Computed values

MgLi₂SiS₂Se₂ (C2, no. 5) / MS0 / atomic volume 21.4 Å³/atom
Sr₂UCdO₆ (strontium uranium cadmium oxide) (Fm3̄m, no. 225) / SCAN+rVV10 / ΔE_f -2.91 eV atom⁻¹
YIrAl6 (P4/mmm) / DFT-r2SCAN / atomic volume 18.7 Å³/atom
Cu₃GeS₄ (Pmn2₁, no. 31) / DFT-PBEsol / density of states within about 0.4 eV of the Fermi energy 0.486 states/eV per atom
Cr₂TaMoC₄ (chromium tantalum molybdenum carbide) (Cm, no. 8) / DFT-PBEsol / ΔE_f -0.09 eV atom⁻¹
AlPt (P4/mmm) / DFT-PBEsol / minimum optical phonon frequency ω_min at the Γ point (imaginary modes negative) 224.1 cm⁻¹
ScNbN₂ (scandium niobium nitride) (P6̄m2, no. 187) / PET-OMAD-S (machine-learned potential) / ΔE_f -1.70 eV atom⁻¹
S (Cmcm, no. 63), at 1.5 GPa / vdW-DF2 (remark: doubtful) / m_h* (harmonic average over directions) 0.661 mₑ
Sr₄MgZn₃Ge₄ (strontium magnesium zinc germanide) (Imm2, no. 44) / AM05 / density of states within about 0.4 eV of the Fermi energy 0.208 states/eV per atom
4H-SnS₂ (P6₃mc, no. 186), at 6 GPa / r²SCAN+D3(BJ) / median optical transition energy 5.729 eV
WCo3Si5 (I-4m2), +0.8% biaxial strain in the (001) plane / GFN1-xTB (tight binding) / total energy per atom referenced to zero strain 1.007 meV per atom / mean in-plane stress σ_∥ (positive = tensile) 1.468 GPa
Hf₂TaWC₄ (hafnium tantalum tungsten carbide) (C2/m, no. 12) / DFT-PBEsol / atomic volume 11.3 Å³/atom